First-principles data

| compound | space group | functional | volume [Å³ per atom] |
|---|---|---|---|
| tetragonal HfPt5P | P4/mmm, #123 | r2SCAN meta-GGA | 15.8 |